Simulation summary

the reaction AlCl3* → AlCl2* + Cl* on Co(0001) | harmonic transition-state theory on rev-vdW-DF2 (remark: this method missed its lab check on barriers; it probably has a faster way to split; an earlier saddle may be higher; a reactant or product has no intact minimum) | log10 of the reverse rate constant in s⁻¹ at 300 °C, per site at unit coverages: 10.9
the reaction Mo(NH3)Cp2* → MoCp2* + NH3* on Mo/N-terminated β-Mo2N(001) | harmonic transition-state theory on optB88-vdW//rev-vdW-DF2 (remark: the same calculation in rev-vdW-DF2 missed its lab check on barriers; an adsorbate's ring lies on the surface, and has nearly left its metal; the program warned about an electronic state; the barrier may be far too high, as the path may not begin at the reactant's lowest pose) | log10 of the reverse rate constant in s⁻¹ at 300 °C, per site at unit coverages: 1.1